Computed values

## H atom adsorbed on Ru(0001) at a Si precoverage of 15.7 nm⁻², 1.59 nm² surface supercell
rev-vdW-DF2 results
remark: the search may have missed a lower arrangement of the layer
adsorbate net charge from Bader charge analysis: -0.60 e
work function shift upon adsorption: -0.09 eV
highest unscaled harmonic adsorbate frequency ω_max: 2057 cm-1

## Mo(CH3NCH2)(N(CH3)2)3 adsorbed on Mo(110)
rev-vdW-DF2 results
adsorbate net charge from Bader charge analysis: -1.25 e
adsorption-induced work function shift Δφ for a surface area of 1.75 nm² per adsorbate: -1.19 eV
highest unscaled harmonic adsorbate frequency ω_max: 3065 cm-1

## Ti(C2H4)Cl3 adspecies on the Al termination of Al3Ti(110)
rev-vdW-DF2 results
adsorbate net charge from Bader charge analysis: -2.34 e
adsorption-induced work function shift Δφ for a surface area of 1.4 nm² per adsorbate: 0.17 eV
highest unscaled harmonic adsorbate frequency ω_max: 2989 cm-1

## Ti(CH2)(CH3)/TiSi2(021) adsorption system (C49 phase, Si outermost layer, axes ordered a < c < b)
rev-vdW-DF2 results
adsorbate net charge from Bader charge analysis: -0.32 e
adsorption-induced work function shift Δφ for a surface area of 1.36 nm² per adsorbate: -0.26 eV
highest unscaled harmonic adsorbate frequency ω_max: 2992 cm-1

## octafluorocyclobutane adsorbed on bare RuAl(110), non-dissociative adsorption, θ = 1.00 nm⁻²
r2SCAN+rVV10 results
Q_Bader(adsorbate), net: -0.08 e
Δφ upon adsorption: -0.25 eV

## HfCl4 adsorbed on α-cristobalite SiO2(101) with 4.9 Si-H per nm², coverage 0.61 per nm², intact
r2SCAN+rVV10 results
Q_Bader(adsorbate), net: 0.01 e
adsorption-induced vacuum level shift: 0.07 eV

## H2S on clean amorphous Al2O3, non-dissociative adsorption, θ = 0.90 nm⁻²
r2SCAN+rVV10 results
remark: one small patch, and a learned potential made the glass; at best metastable, as a reacted form is lower in r2SCAN+rVV10
Q_Bader(adsorbate), net: 0.01 e
adsorption-induced vacuum level shift: -0.53 eV

## c-CH(O)CH2CH2CHCHCH/Rh(111)
rev-vdW-DF2 results
adsorbate net charge from Bader charge analysis: -0.50 e
adsorption-induced work function shift Δφ for a surface area of 1.01 nm² per adsorbate: -1.03 eV
highest unscaled harmonic adsorbate frequency ω_max: 3021 cm-1

## MeOH adsorbed on W(110), with half a layer of O in threefold hollows (2×1), non-dissociative adsorption, θ = 0.88 nm⁻²
r2SCAN+rVV10 results
Q_Bader(adsorbate), net: 0.06 e
Δφ upon adsorption: -0.83 eV

## H2O2 adsorbed on the clean Co(0001) surface, non-dissociative adsorption, θ = 1.19 nm⁻²
r2SCAN+rVV10 results
remark: at best metastable, as a reacted form is lower in r2SCAN+rVV10
Q_Bader(adsorbate), net: -0.07 e
Δφ upon adsorption: -0.07 eV
magnitude of the net Hirshfeld spin moment on the adsorbate: 0.04 Bohr magnetons

## CH3C(N)NCO(ads) on Cu(111)
rev-vdW-DF2 results
adsorbate net charge from Bader charge analysis: -0.52 e
adsorption-induced work function shift Δφ for a surface area of 0.9 nm² per adsorbate: -0.61 eV
highest unscaled harmonic adsorbate frequency ω_max: 3039 cm-1

## adsorbed Ir(CO)3 on Al/Ir-terminated IrAl(110)
rev-vdW-DF2 results
adsorbate net charge from Bader charge analysis: -1.04 e
adsorption-induced work function shift Δφ for a surface area of 1.02 nm² per adsorbate: 0.54 eV
highest unscaled harmonic adsorbate frequency ω_max: 2028 cm-1

## CH2CHCH2* on CH3C-precovered Ir(111), 3.7 CH3C nm⁻², 1.61 nm² surface supercell
rev-vdW-DF2 results
adsorbate net charge from Bader charge analysis: -0.11 e
work function shift upon adsorption: -0.23 eV
highest unscaled harmonic adsorbate frequency ω_max: 3085 cm-1

## adsorbed CH3C(CH3)NCCHN on Co/Si-terminated CoSi(100)
rev-vdW-DF2 results
adsorbate net charge from Bader charge analysis: -2.02 e
adsorption-induced work function shift Δφ for a surface area of 1.17 nm² per adsorbate: -0.54 eV
highest unscaled harmonic adsorbate frequency ω_max: 3030 cm-1

## atomic Co coadsorbed with a pre-existing O adlayer (8.1 atoms nm⁻²) on Si-terminated CoSi2(111), 1.12 nm² surface supercell
rev-vdW-DF2 results
remark: the surface itself rearranges; the layer rearranges into a lower form than its reference; the layer has a lower arrangement that the search missed; the search may have missed a lower arrangement of the layer; may include a further rebuilding of the surface
adsorbate net charge from Bader charge analysis: -0.52 e
work function shift upon adsorption: -0.02 eV
highest unscaled harmonic adsorbate frequency ω_max: 271 cm-1

## SiBrI adspecies on the Si termination of TaSi2(10-12)
rev-vdW-DF2 results
remark: some starts fell apart, so it may be short-lived
adsorbate net charge from Bader charge analysis: -0.33 e
adsorption-induced work function shift Δφ for a surface area of 1.53 nm² per adsorbate: -0.09 eV
highest unscaled harmonic adsorbate frequency ω_max: 447 cm-1